clean Ru(0001), reaction HfCl4 → HfCl3* + Cl* at a full inhibitor layer of 1-octanethiol (bound by OctSH → C8H17S* + ½ H2; 5.7 per nm²), 1.57 nm² periodic slab, gas held at 10 Pa | transition-state theory on rev-vdW-DF2//r²SCAN+rVV10 (remark: not checked against measurements; from a constrained structure, not a true saddle; the top may be a constrained point on the way into the layer; with estimated vibrations) | decadic logarithm of the rate coefficient in s⁻¹ for reaction out of the adsorbed state at 250 °C -21.0
amorphous HfO2 with 6.7 OH per nm², (cyclopentadienyl)tris(dimethylamido)hafnium adsorbed on a full inhibitor layer of benzotriazole (bound by benzotriazole + OH* → C6H4N3* + H2O; 4.2 per nm²), 1.19 nm² cell | transition-state theory on r²SCAN+rVV10 (remark: not checked against measurements; one patch of a glass that a learned potential made; with estimated vibrations) | activation energy for molecular desorption from the Arrhenius equation at 250 °C 0.84 eV | log10 of the prefactor of molecular desorption in s⁻¹ at 250 °C 19.1 | log10 of the molecular desorption rate constant in s⁻¹ at 150 °C 9.1 | log10 of the molecular desorption rate constant in s⁻¹ at 250 °C 11.1 | log10 of the molecular desorption rate constant in s⁻¹ at 350 °C 12.3
bare TiN(100), reaction [C2H6N]* + Mo(cht)(CO)3 → [C2H6N]Mo(cht)(CO)2* + CO (Mo(cht)(CO)3 = tricarbonyl(cycloheptatriene)molybdenum) at a full inhibitor layer of bis(dimethylamino)dimethylsilane (bound by SiMe2(NMe2)2 → SiC4H12N* + C2H6N*; 1.1 per nm²), less one molecule per cell,, 1.78 nm² cell | rev-vdW-DF2//r²SCAN+rVV10 (remark: not checked against measurements; other bonds change too) | E(adsorbed products) − E(separated reactants) -0.08 eV | ΔE, separated reactants → separated products 0.82 eV
disordered RuO2 layer on Ru(0001), with 3.8 OH per nm² (a model of ruthenium's native oxide), reaction C4H9S* → C4H9* + S* at a full inhibitor layer of butanethiol (bound by BuSH + OH* → C4H9S* + H2O; 3.8 per nm²), lateral cell area: 1.57 nm² | r²SCAN+rVV10 (remark: its electronic state is in doubt; one patch of a glass that a learned potential made) | d_TS(S–C) of the bond cleaved in the reaction 2.47 Å | lower bound on the magnitude of the imaginary vibrational frequency at the transition state 286 cm-1
non-crystalline SiO2 with 4.1 surface OH groups per square nanometer, tricarbonyl(trimethylenemethane)ruthenium adsorbed on a full inhibitor layer of (dimethylamino)dimethyl(3,3,3-trifluoropropyl)silane (bound by SiMe2(C2H4CF3)(NMe2) + H* → SiC5H10F3* + C2H7N; 2.1 per nm²), lateral cell area: 1.45 nm² | transition-state theory on rev-vdW-DF2//r²SCAN+rVV10 (remark: not checked against measurements; one patch of a glass that a learned potential made; the slab has a lower form; with estimated vibrations) | log10 of the molecular desorption rate constant in s⁻¹ at 150 °C 12.5
clean W(110), reaction Hf(NMe2)4 → C8H23HfN4* + H* (by C-H scission; Hf(NMe2)4 = tetrakis(dimethylamido)hafnium) at a full inhibitor layer of butyltrihydroxysilane (bound by Si(nBu)(OH)3 → SiC4H11O3* + ½ H2; 5.4 per nm²), 1.48 nm² periodic slab, gas held at 10 Pa | transition-state theory on optB88-vdW//r²SCAN+rVV10 (remark: not checked against measurements; from a constrained structure, not a true saddle; includes a rearrangement of the surface; other bonds change too; the final products' energy is unknown; the inhibitors move aside, over an unknown barrier; with estimated vibrations) | log10 of the net turnover frequency in s⁻¹ at 150 °C, neglecting competing reactions -99.2 | log10 of the net turnover frequency in s⁻¹ at 250 °C, neglecting competing reactions -81.5 | log10 of the net turnover frequency in s⁻¹ at 350 °C, neglecting competing reactions -69.5
clean distorted cubic-phase TaN(100), reaction HfCl4 → HfCl3* + Cl* at a full inhibitor layer of 3-hexyne (bound by hexyne → C6H9* + ½ H2; 3.2 per nm²), lateral cell area: 1.54 nm² | r²SCAN+rVV10 (remark: not checked against measurements; from a constrained structure, not a true saddle; the ideal slab's distortion is peculiar to this cell; the inhibitors move aside, over an unknown barrier) | transition-state energy referenced to the reactants at infinite separation 0.84 eV | transition-state energy relative to the adsorbed state 1.34 eV
bare Rh(111), reaction Ru(EtCp)2 → Ru(EtCp)* + EtCp* (Ru(EtCp)2 = bis(ethylcyclopentadienyl)ruthenium), 0.99 nm² cell, gas at 10 Pa | transition-state theory on rev-vdW-DF2//r²SCAN+rVV10 (remark: this method missed its lab check on sticking probabilities; a higher saddle may lie on the way; crowded by its periodic images; its electronic state is in doubt; r2SCAN+rVV10's magnetism here may be an artefact; the adsorbed molecule has a nearly broken bond) | Arrhenius activation energy for reaction from the adsorbed state (250 °C) 0.15 eV | decadic logarithm of the rate coefficient in s⁻¹ for reaction out of the adsorbed state at 250 °C 11.8
Mo(110), with half a layer of O in threefold hollows (2×1), reaction HfCl4 → HfCl3* + Cl* at a full inhibitor layer of butanethiol (bound by BuSH → C4H9S* + ½ H2; 5.0 per nm²), less one molecule per cell,, 1.82 nm² cell | optB88-vdW//r²SCAN+rVV10 (remark: not checked against measurements; the inhibitors move aside, over an unknown barrier; the reference layer relaxed to a lower form; the top may be a constrained point on the way into the layer) | transition-state energy referenced to the reactants at infinite separation -0.48 eV
bare Cu(111), full inhibitor layer of CF3C2H4SH (bound by CF3C2H4SH → C3H4SF3* + ½ H2), 1.48 nm² cell, 6.1 molecules per nm² | rev-vdW-DF2//r²SCAN+rVV10 (remark: r2SCAN+rVV10 missed its lab check on layers' densities and losses) | average reaction energy per molecule -1.08 eV
amorphous Ta2O5 with 4.7 OH per nm², carrying the product of O-H* + Ru(acac)2(CO)2 → O-Ru(acac)(CO)2* + Hacac, reaction Ru(acac)(CO)2* + H2 → RuH(CO)2* + Hacac, lateral cell area: 1.27 nm² | r²SCAN+rVV10 (remark: not checked against measurements; a lower path may exist; one patch of a glass that a learned potential made; the precursor's own reaction is doubtful; the reference surface relaxed to a lower form; the slab has a lower form) | transition-state energy relative to the adsorbed state 1.70 eV | transition-state energy referenced to the reactants at infinite separation 1.61 eV
Si(100)-(2×1) surface with one NH2 and one H per dimer and all NH2 groups aligned on one side of the row, reaction Ru(tmm)(CO)3 → Ru(tmm)(CO)2* + CO (Ru(tmm)(CO)3 = tricarbonyl(trimethylenemethane)ruthenium), 1.18 nm² periodic slab, gas held at 10 Pa | transition-state theory on ωB97M-V//r²SCAN+rVV10 (remark: r2SCAN+rVV10 missed its lab check on sticking probabilities) | Arrhenius activation energy for reaction from the adsorbed state (250 °C) 1.65 eV | decadic logarithm of the rate coefficient in s⁻¹ for reaction out of the adsorbed state at 250 °C -2.7 | base-10 logarithm of the reverse rate coefficient in s⁻¹ at 250 °C 2.7 | log10 of the reactive uptake coefficient at 250 °C -15.6